Computed values

| compound | symmetry | system | functional | remark | result |
|---|---|---|---|---|---|
| bare TiSi2 (001) substrate (C54 phase) | - | surface Ti atom (bonded to 8 Si, and to Cl and Si of the adsorbate; 0.1 Å above the adsorbate-free surface's top heavy atom; one of 2 alike) beside reacted Si2Cl6 (split into Cl2Si2 (on Si and Ti), 3 × Cl (on Ti) and Cl (on Si and Ti)), adsorbate coverage of 0.64 per nm² | r2SCAN ΔSCF on r2SCAN+rVV10 geometries | its lab check passed, but had no case like this; the thin slab distorts; the surface is metastable, as it has a lower form; its calibration, in a metal, may not carry over; other products may be lower | core-level Ti 2p3/2 binding energy (from the Fermi level, calibrated to one measured line) 454.16 eV |
| zinc-blende Si0.5Ge0.5 | - | N_Si center, atomically ordered alloy, net magnetization 1 μB/cell (q = 0), 0 μB/cell (q = -1), metastable structure at q = -1 | HSE06 + one-dimensional multiphonon theory | the same atoms are lower as another defect; other routes probably dominate; such values missed their lab check badly, and real capture can be far faster | direct multiphonon capture cross-section at 300 K (electron capture at charge 0) 5.1e-17 cm²; direct multiphonon capture cross-section at 150 K (electron capture at charge 0) 1.6e-17 cm²; direct multiphonon capture cross-section at 450 K (electron capture at charge 0) 1.3e-16 cm²; direct multiphonon capture coefficient at 300 K (electron capture at charge 0) 1e-09 cm³/s; activation energy of the capture cross-section near 300 K (electron capture at charge 0) 0.05 eV |
| transition state in the aqueous cleavage of the Si-H bond of Si(SiH3)3-H (a cluster model of silicon) by HCl | - | 3 further explicit waters, etchant at 1 mol/L, its parts already together, direct path with no adduct; at this point: Si-Cl forms, Si-H breaks and H transfer | B3LYP-D4/C-PCM | - | Si-H distance (bond to the leaving group) 1.786 Å; magnitude of the imaginary frequency 579 cm-1; Si-Cl distance (forming bond) 2.403 Å; angle between the forming bond and the bond to the leaving group 177 degrees |
| oxygen vacancy near the a-ZrO2/a-Al2O3 interface | - | 0.1 Å into the amorphous Al2O3 from interface 1, total charge 0, reaction: the O vacancy + H2 → 2 H on its cations | HISS | one path at one site in one model; the start was held apart, and is no minimum; the H2 is bound to the site; not checked against measurements | reaction energy (final less initial state) -1.57 eV |
| amorphous InGaZnO4 with 6.9×10¹⁴ OH/cm² | - | reaction [C6H6N]* + HfCl4 → Cl* + [C6H6N]HfCl3 at a full inhibitor layer of aniline (bound by aniline + OH* → C6H6N* + H2O; 4.3 per nm²), less one molecule per cell,, surface cell area 1.16 nm², p = 10 Pa | transition-state theory on optB88-vdW//r2SCAN+rVV10 | not checked against measurements; from a constrained structure, not a true saddle; one patch of a glass that a learned potential made; the separated products may be too high; the slab has a lower form; with estimated vibrations | log10 of the net rate per site in s⁻¹, ignoring competing reactions (150 °C) -2.8; log10 of the net rate per site in s⁻¹, ignoring competing reactions (250 °C) -0.5; log10 of the net rate per site in s⁻¹, ignoring competing reactions (350 °C) 0.3 |
| sinoite (disilicon dinitride oxide) | - | H_i–Al_Si center, charge +1, spin 1/2, about C1 symmetry, nucleus: Si with 1 O at 1.60 Å and 3 N at 1.70 to 1.77 Å, 1.77 Å from the atom with the most spin | HSE06 | the isotropic part lacks core polarization | isotropic ²⁹Si hyperfine coupling a 24.2 MHz; axial ²⁹Si hyperfine coupling b (A∥ = a + 2b) -0.22 MHz |
| InAs (indium arsenide) | - | S_As center, charge +1, defect conc. 1E20 cm-3, w/o free-carrier scattering | HSE06 (partly with r2SCAN force constants) + T-matrix and Boltzmann transport | the same calculation in r2SCAN missed its lab check on dopants that give free carriers; the defect's scattering is probably a little low | mean phonon-defect scattering rate (0.5 THz) 0.012 ns⁻¹; mean phonon-defect scattering rate (1 THz) 0.37 ns⁻¹; mean phonon-defect scattering rate (1.5 THz) 6.5 ns⁻¹; mean phonon-defect scattering rate (2 THz) 13 ns⁻¹ |
| Ge (germanium) | - | H_i–v_Ge center, total magnetic moment 1 μB for q = -2 and 0 μB for q = -3 | HSE06 | less sure for a partly filled level; such values missed their lab check | relaxation energy (charge -2, from the geometry of charge -3) 0.05 eV; Huang Rhys factor (charge -2, from the geometry of charge -3) 3.9; effective phonon energy (charge -2, along the -2/-3 configuration coordinate) 13 meV; relaxation energy (charge -3, from the geometry of charge -2) 0.06 eV; Huang Rhys factor (charge -3, from the geometry of charge -2) 4.0; effective phonon energy (charge -3, along the -2/-3 configuration coordinate) 14 meV |
| gas-phase dissociative ionization e⁻ + ZrCp2 → ZrCp + Cp⁺ + 2 e⁻ | - | - | r2SCAN-D4//ωB97X-D3(BJ) | not checked against measurements; a ground state's spin is unsure | thermochemical threshold energy at 0 K 12.81 eV |
| Si (silicon) | - | H_i–Bi_Si center, in the q = 0 charge state | r2SCAN | such values missed their lab check; one k-point can split like atoms by about 0.3 eV; the frozen core may make Si's shifts 10 to 20% too large | initial-state Si 2p binding-energy shift from the perfect crystal (one atom 0.7 Å from the defect's centre) -0.15 eV; initial-state Si 2p binding-energy shift from the perfect crystal (mean over 3 atoms 2.4 Å from the defect's centre) -0.12 eV; initial-state Si 2p binding-energy shift from the perfect crystal (mean over 3 atoms 3.8 Å from the defect's centre) -0.07 eV; initial-state Si 2p binding-energy shift from the perfect crystal (mean over 3 atoms 4.1 Å from the defect's centre) 0.11 eV; initial-state Si 2p binding-energy shift from the perfect crystal (mean over 3 atoms 4.4 Å from the defect's centre) -0.02 eV; initial-state Si 2p binding-energy shift from the perfect crystal (one atom 4.6 Å from the defect's centre) 0.03 eV |
| unsupported 4-cation-layer (110) slab cleaved from ferroelectric o-Hf0.5Zr0.5O2 (Pca21) | - | P ∥ c, alternating Hf/Zr planes, unpassivated | r2SCAN+rVV10 | not checked against measurements; the k-mesh can miss a band edge | ionisation energy (mean of both faces) 6.01 eV; electron affinity (mean of both faces) 1.90 eV; calculated band gap (counting any surface states) 4.12 eV |
| fluorinated monoclinic HfO2(-111), with 18.3 F per nm² | - | reaction Hf* + 4 F* + Si(CH3)3(OCH3)(g) → Hf vacancy + HfF3(OCH3)(g) + SiF(CH3)3(g) at a top Hf atom (originally bonded to already come out onto the surface, 6.3 Å from its site, and has 6 F), in a rebuilt form of the surface, 1.31 nm² cell | rev-vdW-DF2//r2SCAN+rVV10 | r2SCAN+rVV10 missed its lab check on which materials etch; the surface has many rebuilt forms, and lower ones may exist; the surface is metastable, as it has a lower form | overall reaction energy per atom removed 2.08 eV |
| α-quartz SiO2(0001) with 9.7 geminal silanols per nm² | - | C atom (in C12H31N4W; bonded to 3 H and C; one of 6 alike) of reacted W(NtBu)2(NMe2)2 (turned into C12H31N4W (with H from the slab, on O)), coverage 0.70 per nm² | r2SCAN ΔSCF on r2SCAN+rVV10 geometries | its lab check passed, but had no case like this; other products may be lower | core-level C 1s binding energy (from the vacuum level of the adsorbate-free surface, calibrated to one measured line) 290.02 eV |
| ligand-exchange equilibrium [Sb(OH)4]⁻ + C3H4O4 ⇌ [Sb(C3H2O4)(OH)2(H2O)]⁻ + H2O in water | - | ligand, in any protonation state: malonate | DLPNO-CCSD(T)/CBS//B3LYP-D4 plus ωB97M-V/SMD solvation with no outer waters | not checked against measurements, and ωB97M-V/SMD's mean absolute error on binding constants is 8.1 log units | log10 of the equilibrium constant at 25 °C 10.3 |
| reactant-side complex (gas-phase addition, MoO2F2 + CH3OH → Mo(OHCH2O)(OH)F2) | - | S = 0 | ωB97X-D3(BJ) | - | entropy at 298 K and 1 bar relative to the separated reactants -154.5 J/(mol K); Mo-O distance (additional bond between the two reactants) 2.26 Å; Mo-O Mayer bond order (additional bond between the two reactants) 0.31; total Hirshfeld charge on the first reactant's atoms -0.23 e |
| Rh grown pseudomorphically on Pd(100) | - | - | r2SCAN+rVV10 | this method missed its lab check on wetting; the program warned about an electronic state; the slab's magnetism may be an artefact | energy per atom to add monolayer 2 from the unstrained bulk metal 0.00 eV; energy per atom to add monolayer 3 from the unstrained bulk metal 0.04 eV |
| reaction Al(acac)(CH3)* → Al(acac)* + CH3* on Mo(111) | - | acac: acetylacetonate | optB88-vdW//rev-vdW-DF2 | the same calculation in rev-vdW-DF2 missed its lab check | activation barrier from the adsorbed reactant 0.67 eV |
| clean (0001) facet of Ru | - | reaction AlMe3 → C3H8Al* + H* (by C-H scission; AlMe3 = trimethylaluminium) at a full inhibitor layer of acetic acid (bound by AcOH → C2H3O2* + ½ H2; 7.6 per nm²), surface cell area 1.57 nm², p = 10 Pa | transition-state theory on rev-vdW-DF2//r2SCAN+rVV10 | not checked against measurements; from a constrained structure, not a true saddle; the final products' energy is unknown; the inhibitors move aside, over an unknown barrier; with estimated vibrations | log10 of the net rate per site in s⁻¹, ignoring competing reactions (150 °C) -31.4; log10 of the net rate per site in s⁻¹, ignoring competing reactions (250 °C) -25.6; log10 of the net rate per site in s⁻¹, ignoring competing reactions (350 °C) -21.7 |
| MoSi2 (molybdenum disilicide) | I4/mmm | silver diffusion via vacancies, Mo-site species + V_Mo pair, chemical-potential range cut off by elemental precipitation or spontaneous vacancies, stability against other compounds not imposed | optB86b-vdW on r2SCAN geometries | the same calculation in r2SCAN missed its lab check; may not be converged with the cell's size; an upper bound; diffusion in real samples may be far faster | activation energy of diffusion with equilibrium vacancies (Mo-rich) 9.37 eV; activation energy of diffusion with equilibrium vacancies (Si-rich) 7.99 eV |
| 15.8 O atoms/nm² at the interface between MnP-type NiSi(010) and MnP-type NiSi(010) | - | stacking from bottom to top, close-packed rows parallel | RPBE | the same calculation in r2SCAN missed its lab check; an idealized interface; the parted faces rebuild; a lower structure may exist | work of separation (at the weakest cut) 0.55 J/m² |
| adsorbed CH2NH2 on N/Ti-terminated TiN(100) | - | - | optB88-vdW//rev-vdW-DF2 | the same calculation in rev-vdW-DF2 missed its lab check | formation energy (against CH4(g), NH3(g) and H2(g)) 0.75 eV |
| CH2NC(CH3)NC(a) → CHNC(CH3)NC(a) + H(a) on the Ir(111) facet | - | - | harmonic transition-state theory on optB88-vdW//rev-vdW-DF2 | the same calculation in rev-vdW-DF2 missed its lab check on barriers | log10 of the forward rate constant in s⁻¹ (200 °C) 8.3; log10 of the forward rate constant in s⁻¹ (300 °C) 9.1; log10 of the forward rate constant in s⁻¹ (400 °C) 9.8; log10 of the backward rate constant in s⁻¹ (300 °C, per site at unit coverages) 7.0 |
| a-SiCN:H with 21 at.% H (modeled as Si46N32C26H28) | - | reaction Si-C + H2O → Si-OH + H-C of one molecule with one Si-C bond, at one 1.92 Å bond picked for a low transition state, with the attacked Si bonded to 1 H, 1 N and 2 C, and the leaving C to 1 H and 3 Si at angles of 97°, 112° and 133° to the bond | PBE0-D3(BJ) on r2SCAN+rVV10 geometries | the same calculation in r2SCAN+rVV10 missed its lab check on reaction energies; the glass is a bond-switching model; this glass's gap and easiest reactions may be those of defects | reaction energy (from the free gas and the empty glass, negative if favourable) -1.31 eV |
| bare W(110) | - | C atom (in C8H10O2Ru; bonded to O and Ru, and to 3 W of the surface; C-O 1.31 Å, C-Ru 2.03 Å, C-surface W 2.19 to 2.33 Å) of reacted tricarbonyl(2,3-dimethylbutadiene)ruthenium (split into C8H10O2Ru (on W) and CO (on W)), coverage 0.88 per nm² | PBEsol ΔSCF on r2SCAN+rVV10 geometries | not checked against measurements; other products may be lower | core-level C 1s binding-energy shift (relative to C bonded to O and Ru in gaseous Ru(dmbd)(CO)3, after adding the adsorbate-free surface's work function) -2.99 eV |